Simulation summary

| crystal | space group | case | experiment | functional | remark | ω$_{max}$(Γ) [cm⁻¹] |
|---|---|---|---|---|---|---|
| Rb$_{2}$KAg$_{3}$Sb$_{2}$ | R$\bar{3}$m, no. 166 | - | - | PET-OMat-S (machine-learned potential) | without LO-TO splitting | 186 |
| Fe3PtMn4 | Pmmm | - | - | PET-OMat-S (machine-learned potential) | without LO-TO splitting | 286 |
| Mg3HgAg2 | P4/mmm | - | - | SevenNet-0 (machine-learned potential) | without LO-TO splitting | 202 |
| InSnO$_4$ | I$\bar{4}$m2, tetragonal | - | - | MACE-MPA-0 (machine-learned potential) | without LO-TO splitting | 555 |
| WZnN$_2$ | P6$_3$/mmc, hexagonal | - | - | MACE-MPA-0 (machine-learned potential) | doubtful: it relaxed to a cell whose proportions differ from the given one's by over 8%; without LO-TO splitting | 566 |
| AlAgPtSc | F$\bar{4}$3m, cubic | - | - | DFT (PBEsol) | without LO-TO splitting | 262 |
| Zn$_3$Be$_2$Se$_3$Te$_2$ | Cm, monoclinic | - | - | PET-OMAD-S+D3(BJ) (machine-learned potential) | without LO-TO splitting | 532 |
| Sn$_2$ZnMgO$_6$ | R3, rhombohedral | - | - | MACE-MPA-0 (machine-learned potential) | without LO-TO splitting | 666 |
| GeSc$_2$Se$_2$Te$_2$ | R$\bar{3}$m, rhombohedral | - | - | SevenNet-l3i5 (machine-learned potential) | without LO-TO splitting | 298 |
| Ag5SnSb | P4/mmm | - | - | SevenNet-0 (machine-learned potential) | doubtful: it relaxed to a cell whose proportions differ from the given one's by over 8%; without LO-TO splitting | 126 |
| HgNaF$_3$ | R3c, rhombohedral | - | - | DFT-LDA | doubtful: it relaxed to a cell whose proportions differ from the given one's by over 8%; without LO-TO splitting | 442 |
| Cu$_7$Co | P$\bar{6}$m2, hexagonal | - | - | EAM (force field) | without LO-TO splitting | 271 |
| cubic K2TeCl6 | Fm-3m | - | K2TeCl6 (phase not stated): highest zone-centre phonon = 301 cm⁻¹ (Raman-active A1g Te-Cl stretch, IR and Raman) | DFT (PBEsol) | without LO-TO splitting | 294 |
| gray As | R-3m | +2.4% biaxial strain in the (0001) plane | unstrained As (A7, R-3m): highest zone-centre phonon = 257 cm⁻¹ (A1g mode, approximate, Raman spectroscopy) | PBEsol+D3(BJ) | without LO-TO splitting | 216 |
| Al$_5$AuMoTa | Pmm2, orthorhombic | - | - | HSE06 hybrid DFT | without LO-TO splitting | 380 |
| InNb$_2$O$_6$ | C2/m, monoclinic | - | - | SevenNet-0 (machine-learned potential) | without LO-TO splitting | 692 |
| GeSiO$_4$ | Cmmm, orthorhombic | - | - | r2SCAN meta-GGA | without LO-TO splitting | 906 |
| FeP$_2$S$_4$ | C2/m, monoclinic | - | - | DFT (PBEsol) | without LO-TO splitting | 458 |
| Ti4NiAu3 | P4/mmm | - | - | MACE-MPA-0 (machine-learned potential) | without LO-TO splitting | 228 |
| ZnAg$_2$BaSi | Imm2, orthorhombic | - | - | PET-MAD-S 1.6 (machine-learned potential) | without LO-TO splitting | 200 |
| Pb$_5$Sn$_6$Si$_5$ | P3m1, trigonal | - | - | MACE-MPA-0 (machine-learned potential) | without LO-TO splitting | 350 |
| Ni$_5$PtFeMn | Amm2, orthorhombic | - | - | MACE-MPA-0 (machine-learned potential) | without LO-TO splitting | 269 |
| Mn$_5$B$_3$ | I4/mcm, tetragonal | - | - | DFT (PBEsol) | without LO-TO splitting | 730 |
| Y2ScAlO6 | R-3 | +0.8% uniaxial strain along [0001] | - | SevenNet-l3i5 (machine-learned potential) | without LO-TO splitting | 683 |
| C$_2$H$_6$Cl$_2$SO | P2$_1$, monoclinic | at 2 GPa | - | PET-MAD-S 1.6+D3(BJ) (machine-learned potential) | without LO-TO splitting | 3213 |
| Ru$_{2}$Rh$_{4}$CoCu | C222, no. 21 | - | - | DFT (PBEsol) | without LO-TO splitting | 261 |
| Au$_3$Ir | Pm$\bar{3}$m, cubic | - | - | SOGGA | without LO-TO splitting | 174 |
| C$_{28}$H$_{24}$N$_2$O$_4$S$_4$ | P$\bar{1}$, triclinic | at 0.5 GPa | - | rVV10 | doubtful: the cell isn't fully relaxed; without LO-TO splitting | 3155 |
| AuCd$_{2}$AlTe$_{4}$ | I$\bar{4}$2m, no. 121 | - | - | MACE-MPA-0+D3(BJ) (machine-learned potential) | without LO-TO splitting | 283 |
| Sn$_4$Cu$_3$Co | P$\bar{3}$m1, trigonal | - | - | MACE-MPA-0 (machine-learned potential) | without LO-TO splitting | 204 |
| ZrAl$_2$PbO$_6$ | R32, rhombohedral | - | - | DFT (PBEsol) | without LO-TO splitting | 754 |
| In$_4$Pd$_2$Sc$_3$ | P$\bar{6}$, hexagonal | - | - | PET-OMAD-S (machine-learned potential) | without LO-TO splitting | 208 |